DFT results

compound & case & method & remark & log₁₀ of the barrier-crossing rate (s⁻¹ per free site) from the gas phase at 25 °C and 1 Torr & log₁₀ of the barrier-crossing rate (s⁻¹ per free site) from the gas phase at 250 °C and 1 Torr & log₁₀ of the barrier-crossing rate (s⁻¹ per free site) from the gas phase at 600 °C and 1 Torr & log₁₀[k(25 °C)/s⁻¹] for reaction from the adsorbed complex & log₁₀[k(250 °C)/s⁻¹] for reaction from the adsorbed complex & log₁₀[k(600 °C)/s⁻¹] for reaction from the adsorbed complex \\
\hline
Si(100)-(2×1), with one F on each dimer atom & etch step (*Si)2(*SiF)SiF + HF(g) → (*Si)2SiF2 + *SiHF (HF breaking the Si-Si dimer bond; doped with P; P in place of a subsurface Si, two bonds from the site), 1.18 nm² cell & transition-state theory on HSE06-D3(BJ)//r2SCAN+rVV10 & r2SCAN+rVV10 missed its lab check on barriers; a state is metallic, and so sensitive to the k-mesh; for very heavy doping, and the dopant's effect is uncertain by about 0.1 eV; its electronic state is in doubt & -18.7 & -9.3 & -4.1 & -14.1 & -2.7 & 3.3 \\